Computed values

Task: estimate the r²SCAN+D3(BJ) result for As at the O position (site 2 of 6) in Sc3ZrO6 in P2_1/m, No. 11 (1-in-24 replacement).
Answer: density of states within about 0.4 eV of the Fermi level 0.090 states/eV per atom